Computed values

Y on B's site in free-standing monolayer h-BN; rev-vdW-DF2 (remark: the electrons may not be bound; the conduction band edge is a weakly bound state; such values missed their lab check); transition level below conduction band (0/-1): 0.38 eV
monoclinic ZrO2, complex of a C substitutional on O and a Cl substitutional on O, charge 0, spin 1/2, on the O site with 4 Zr at a mean 2.21 Å and the O site with 3 Zr at a mean 2.09 Å, about C1 symmetry, nucleus: Zr with 5 O at 2.06 to 2.26 Å, 1 C at 2.31 Å and 1 Cl at 2.43 Å, 2.31 Å from the atom with the most spin; DD-PBE0 on HSE06 geometries (remark: this charge is never the stable one; the isotropic part is numerically unsure by about 3 MHz; the isotropic part lacks core polarization); isotropic ⁹¹Zr hyperfine coupling a: -11.4 MHz
polar o-HfO2 with 6.25% of the cations replaced by Nd and 1.56% of the O sites left vacant as compensation, clamped to the polar phase's (111) plane at +2% biaxial strain, in its own lowest orientation, one quasi-random Hf30Nd2O63 cell; DFT-PBEsol (remark: not checked against measurements); shortest edge of the pseudocubic cell: 5.086 Å; middle edge of the pseudocubic cell: 5.112 Å; longest edge of the pseudocubic cell: 5.296 Å
bare Ni(111) surface, ordered monolayer of the thiol C10H5F17S (R-SH → RS* + ½ H2, R = 1H,1H,2H,2H-perfluorodecyl), 2.4 molecules per nm², 1 per cell; r2SCAN+rVV10 on rev-vdW-DF2 geometries (remark: this kind of calculation missed its lab check; such changes were mostly too negative); change in work function on coating: -0.25 eV
Nb(110) whose terrace holds 7.3 F atoms per nm², etch step *NbOF + *F → NbOF2(g) (the Nb is an adatom, and takes F from the terrace), 1.23 nm² cell; r2SCAN+rVV10 (remark: not checked against measurements); reaction energy (to the adsorbed products, before desorption): 0.37 eV
reaction Ru(CH3)Cp(CO)2* + O* → Ru(CH2)Cp(CO)2* + OH* on Ru(0001) precovered with 10.1 O per nm², 1.59 nm² cell; r2SCAN+rVV10//rev-vdW-DF2 (remark: the same calculation in rev-vdW-DF2 missed its lab check on clean surfaces' barriers; the barrier may be too high, as the path starts above the reactants' lowest state); activation barrier from the separately adsorbed reactants: 2.20 eV
(100) face of Si0.5Ge0.5 with a dimer reconstruction of 2×1 periodicity and one chemisorbed chlorine per dimer atom, one impact of a neutral 35 eV Ar atom, incident along the normal, aimed at a point 0.1 Å from the highest Si atom, on a line that passes 0.64 Å from Cl 1.9 Å above the top and 0.10 Å from Si at the top, slab at 0 K; RPBE on r2SCAN geometries (remark: not checked against measurements; the slab is thin for this impact; one trajectory, not a mean); lasting energy change (of the relaxed slab and whatever left it, at rest, over the untouched slab and the free projectile): 5.02 eV
GaN(10-10), with one NH2 on each top Ga and one H on each top N, band of the antisymmetric Ga-N stretch of NH bonded to three Ga (mixed with the Ga-N stretch of NH2 bonded to Ga; 11 modes per cell), 1.0 nm² cell; DFT-PBEsol; mean length of the stretching bonds: 1.949 Å
hydroxylated monoclinic HfO2(-111) slab carrying 2.3 terminal OH groups, 2.3 bridging OH groups and 2.3 H2O molecules per square nanometer of surface, C atom (bonded to 2 O and C) of intact adsorbed acetic acid, coverage 0.76 per nm²; r2SCAN on r2SCAN+rVV10 geometries (remark: at best metastable, as a reacted form is lower); Bader charge of C (ground state): 1.61 e
Si, complex of Ga at a substitutional site and S at a substitutional site, charge 0, spin 1/2, about C3v symmetry, nucleus: Si with 4 Si at 2.35 to 2.36 Å, 3.86 Å from the atom with the most spin, mean of 3 alike; hybrid DFT (HSE06) (remark: probably depends on the cell's size); net spin on the atom (in its Voronoi cell): 0.008 electrons; net s spin on the atom (in its PAW sphere): 0.001 electrons; net p spin on the atom (in its PAW sphere): 0.001 electrons
uncovered InAs(110) surface, reaction Ti(NMe2)4 → Ti(NMe2)3* + NMe2* (dissociative adsorption), 1.57 nm² cell; rev-vdW-DF2//r2SCAN+rVV10 (remark: not checked against measurements); adsorption energy before reaction (negative if bound): -1.00 eV; reaction energy (from the separated reactants to the product): -0.58 eV
antiparallel bilayer of WSi2N4 sliding from AbBcBbA BaAcAaB to AbBcBbA CbBaBbC stacking, sites lettered from the bottom, anions in capitals; optB86b-vdW (remark: not checked against measurements; this method probably binds layers somewhat too strongly); interlayer binding energy (in AbBcBbA BaAcAaB stacking): 29.87 meV/Å²; sliding barrier (out of AbBcBbA BaAcAaB stacking): 39.60 meV per unit cell; sliding barrier per area (out of AbBcBbA BaAcAaB stacking): 5.406 meV/Å²; sliding barrier (out of AbBcBbA CbBaBbC stacking): 0.62 meV per unit cell
interstitial fluorine at the coincidence boundary between RuAl(110) and the O-terminated (0001) surface of α-quartz SiO2, most stable interstitial site, one solute atom per 1.26 nm², matched at 10:6 surface cells, rotated by 0°, SiO2 strained by 1.1% and -1%; DFT (r2SCAN) (remark: not checked against measurements; an idealized interface, with no sites tried inside the SiO2; the partner has distorted; may not be fully relaxed; the host has moments that may be an artifact; the interface was relaxed in a higher electronic state); segregation energy from an interstitial site in bulk RuAl (negative if bound): -5.14 eV
the reaction Al(CH3CH(CH2)CH3)2Br* → Al(CH3CH(CH2)CH3)2* + Br* on Al-terminated D023-ZrAl3(110); RPBE//rev-vdW-DF2 (remark: this method puts whole depositions too far uphill); reaction energy (each species adsorbed separately): -0.28 eV
HfO2 in the antipolar Pbca structure, dual-substituted on the cation sublattice with 6.25% Y and 3.12% W, stress-free, one quasi-random Hf29Y2WO64 cell; HSE06 on r2SCAN+rVV10 geometries (remark: not checked against measurements); highest filled level relative to the polar Pca21 phase's (aligned at the anions): -0.13 eV; lowest empty level relative to the polar Pca21 phase's (aligned at the anions): -0.06 eV
ZnO, complex of a Cu substitutional on Zn and a Ga substitutional on Zn, charge +1, spin 1/2, about C1 symmetry, nucleus: O with 1 Ga at 1.84 Å, 2 Zn at 2.01 Å and 1 Cu at 2.20 Å, 2.2 Å from the atom with the most spin; r2SCAN on HSE06 geometries; quadrupole coupling eQVzz/h of ¹⁷O: -2.58 MHz; net spin on the atom (in its Voronoi cell): 0.001 electrons
polar Pca2₁ ZrO2 with cation-site fractions of 6.25% Ca and 6.25% Mo, stress-free, one quasi-random Zr28Ca2Mo2O64 cell, single domain, axis 1 the long one and 3 along the polarization as counted from fluorite; DFT (r2SCAN) (remark: not checked against measurements); elastic constant C44: 76 GPa; elastic constant C55: 64 GPa; elastic constant C66: 102 GPa
gaseous AlCl3(thf), name: trichloro(tetrahydrofuran)aluminium; binary-encounter-Bethe (BEB) theory on Hartree-Fock orbitals with an ωB97M-V threshold (remark: this method missed its lab check); peak total electron-impact ionization cross section: 22.0 Å²
Ag (space group Fm-3m), Sb diffusion via vacancies, on Ag's site, paired with a vacancy of Ag; PBEsol on r2SCAN geometries (remark: the same calculation in r2SCAN missed its lab check on differences between solutes); activation energy of diffusion with equilibrium vacancies: 1.60 eV; activation energy of diffusion at a fixed vacancy concentration: 0.61 eV
the reaction Pt(CH3)2(CO)2(g) + 5/3 O3(g) → Pt(s) + 2/3 CO2(g) + 2 CO(g) + 5/3 O2(g) + 4/3 CH4(g) + 1/3 H2O(g); RPBE//rev-vdW-DF2 (remark: this method missed its lab check, putting depositions too far uphill); electronic reaction energy: -5.75 eV; reaction free energy with each gas at 1 bar (200 °C): -7.86 eV; reaction free energy with each gas at 1 bar (300 °C): -8.28 eV; reaction free energy with each gas at 1 bar (400 °C): -8.68 eV
beta-Ga2O3 (space group C2/m), Ge on Ga's site next to Zn on Ga's site, charge +1, spin 1/2, on the Ga site with 4 O at a mean 1.84 Å and the Ga site with 4 O at a mean 1.84 Å, about C1 symmetry, nucleus: O with 3 Ga at 1.87 to 2.02 Å, 2.41 Å from the atom with the most spin; PBEsol on HSE06 geometries; isotropic ¹⁷O hyperfine coupling a: -33.4 MHz; axial ¹⁷O hyperfine coupling b (A∥ = a + 2b): -39.7 MHz; quadrupole coupling eQVzz/h of ¹⁷O: 1.24 MHz; net spin on the atom (in its Voronoi cell): 0.250 electrons
a-InZnO (In:Zn = 1:1), O atom (neighbours Zn at 1.95 Å (which has 2 O), Zn at 1.98 Å (4 O), In at 2.10 Å (4 O), In at 2.39 Å (6 O); 3.16 Å from the defect) at an O vacancy holding one H (charge 0; as H on metal; the missing O was bonded to 1 In and 2 Zn; nearest metals Zn at 1.8 Å, Zn at 1.9 Å, In at 2.7 Å, Zn at 3.2 Å and Zn at 3.7 Å); HSE06 on r2SCAN geometries (remark: not checked against measurements; a learned potential made the glass; this form is never the stable one in HSE06); isotropic ¹⁷O hyperfine coupling: -45.5 MHz; principal ¹⁷O hyperfine value (smallest in size): -35.6 MHz; principal ¹⁷O hyperfine value (middle in size): -36.5 MHz; principal ¹⁷O hyperfine value (largest in size): -64.5 MHz
near-interface oxygen vacancy in a-HfO2/a-SiO2, structural model 2, 1.2 Å into the amorphous SiO2 from interface 1, total charge 0, reaction: Si-Si + HF → Si-F + H-Si; DFT (r2SCAN) (remark: one path at one site in one model; an end point may not be fully relaxed; may include a change elsewhere in the stack; the products have a lower arrangement; not checked against measurements); energy of the final state relative to the neutral site alone and HF in the gas: -0.81 eV
a-GaZnO (Ga:Zn = 1:1), O atom (bonded to 2 Ga and 1 Zn; 2.51 Å from the defect) at interstitial H (charge -1; as a hydroxyl; nearest metals Ga at 2.5 Å, Zn at 2.6 Å, Zn at 2.7 Å, Ga at 2.7 Å and Ga at 3.6 Å); HSE06 on r2SCAN geometries (remark: such values missed their lab check; a learned potential made the glass; metals trap two of the electrons; includes a lasting rearrangement of the glass); quadrupole coupling C_Q of ¹⁷O: 5.17 MHz
a-InZnO (In:Zn = 1:3), O atom (bonded to 1 In and 3 Zn; 3.04 Å from the defect) at an O vacancy holding one H (charge -1; as H on metal; the missing O was bonded to 2 In and 1 Zn; nearest metals Zn at 1.9 Å, In at 2.1 Å, In at 2.2 Å, Zn at 2.6 Å and Zn at 2.9 Å); DFT (r2SCAN) (remark: such values missed their lab check; a learned potential made the glass; it may ionize in a larger cell; metals trap two of the electrons, and in HSE06 such forms are almost never as stable as charge +1); quadrupole coupling C_Q of ¹⁷O: -2.18 MHz; field-gradient asymmetry η: 0.68
AlSb, Ta substitutional on Al, neutral, 2 unpaired electrons; PBEsol (partly with r2SCAN force constants) + T-matrix (remark: not checked against measurements; leaves out scattering by the defect's spin or reorientation); lowest resonant phonon-scattering frequency (sharp or broad, from the scattering phase shifts): 1.3 THz
TiAl (space group P4/mmm), V_Al–Br complex, Br next to 8 Ti and 4 Al; RPBE on rescaled r2SCAN geometries (remark: not checked against measurements; run without spin, though r2SCAN would give the crystal moments); binding energy of interstitial Br to the vacancy (positive if they attract, without zero-point energy): 4.23 eV; binding energy of interstitial Br to the vacancy (positive if they attract, with zero-point energy from r2SCAN): 4.26 eV
a-GaZnO (Ga:Zn = 2:1), O atom (bonded to 2 Ga and 1 Zn; 3.13 Å from the defect) at interstitial H (charge -1; as a hydroxyl; nearest metals Ga at 2.4 Å, Zn at 2.5 Å, Zn at 3.1 Å, Ga at 3.1 Å and Zn at 3.2 Å); LAK on r2SCAN geometries (remark: such values missed their lab check; a learned potential made the glass; it may ionize in a larger cell; metals trap two of the electrons); quadrupole coupling C_Q of ¹⁷O: 3.37 MHz
4H-SiC, complex of a native C interstitial and F at an interstitial site, in its lowest form at each charge; DFT (r2SCAN) (remark: not checked against measurements); transition level above valence band (-2/-3): 2.55 eV; pressure coefficient of the transition level's height above the valence band (-2/-3): 15 meV/GPa; pressure coefficient of the transition level's depth below the conduction band (-2/-3): -12 meV/GPa
YF3(010) + 1 YF3 unit, reaction YCl2* + F* + HCl(g) → YCl3* + HF(g) at the added Y atom (originally bonded to 6 F), 1.66 nm² cell; ωB97M-V//r2SCAN+rVV10 (remark: not checked against measurements; a state may be metastable); reaction energy of the ligand's uptake: 0.21 eV
sapphire (Al2O3), complex of a Mg substitutional on Al and an Y substitutional on Al, charge 0, spin 1/2, about C1 symmetry, nucleus: O with 4 Al at 1.86 to 1.99 Å, 2.55 Å from the atom with the most spin; PBEsol on HSE06 geometries; isotropic ¹⁷O hyperfine coupling a: -4.35 MHz; axial ¹⁷O hyperfine coupling b (A∥ = a + 2b): -11.5 MHz; quadrupole coupling eQVzz/h of ¹⁷O: 1.50 MHz; net spin on the atom (in its Voronoi cell): 0.070 electrons
wurtzite AlN (space group P63mc), C on Al's site, net spin 1 μB at charge -2 and 0 μB at charge -3, in a metastable form at charge -3; DFT (r2SCAN) (remark: it has rearranged away from the named sites; one charge is never the lowest (negative U); such energies were too low in their lab check); vertical photoionization energy (electron release from charge -3): 1.49 eV; vertical emission energy if radiative (hole capture at charge -3): 3.41 eV